Calculated properties

Q: What does LDA give for CoAuBi4 (C2/m) (remark: doubtful: it includes the strain energy of another functional's geometry)?
A: The enthalpy of formation is 0.15 eV per atom.

Q: What does rSCAN give for Ge3 La1 Rh1 (I4mm) (remark: doubtful: it includes the strain energy of another functional's geometry)?
A: The enthalpy of formation is -0.80 eV per atom.

Q: What does r²SCAN+D3(BJ) give for Ga2SeS (P-6m2) (remark: doubtful: it includes the strain energy of another functional's geometry)?
A: The enthalpy of formation is -0.75 eV per atom.

Task: estimate the PBE result for RhCuAl4 (P4/mmm) (remark: doubtful: it includes the strain energy of another functional's geometry).
Answer: enthalpy of formation -0.34 eV per atom

Q: What does PBEsol give for TaW3Si8 (C2/m) (remark: doubtful: it includes the strain energy of another functional's geometry)?
A: The enthalpy of formation is -0.45 eV per atom.

Task: estimate the SevenNet-0 (machine-learned potential) result for Ga1 In3 Sb4 (P-43m).
Answer: enthalpy of formation -0.12 eV per atom

Task: estimate the PBE result for Co1 Pd1 Ru2 Si8 (R-3m).
Answer: enthalpy of formation -0.31 eV per atom

Task: estimate the r2SCAN result for B1 Ga1 N1 P1 (P3m1).
Answer: enthalpy of formation -0.50 eV per atom

Task: estimate the PBEsol result for Au1 Cu1 Sn2 (P3m1).
Answer: enthalpy of formation -0.08 eV per atom

Q: What does PBE give for MnAl2O4 spinel (remark: not the ground state; doubtful: it includes the strain energy of another functional's geometry)?
A: The enthalpy of formation is -2.59 eV per atom.
In experiments on it, the formation enthalpy is -501.4 kcal/mol (spinel, 298 K).

Task: estimate the r2SCAN result for Mo1 Se1 Te1 (P3m1) (P3m1 order with 14% unlike pairs) (remark: doubtful: it includes the strain energy of another functional's geometry).
Answer: enthalpy of formation -0.49 eV per atom

Task: estimate the SevenNet-l3i5 (machine-learned potential) result for PtTiN2 (R-3m) (remark: doubtful: it relaxed to a cell whose proportions differ from the given one's by over 8%).
Answer: enthalpy of formation -0.19 eV per atom